Task: estimate the DFT (r2SCAN) result for Be₂SeS (Pna2₁).
Answer: formation energy per atom -1.07 eV/atom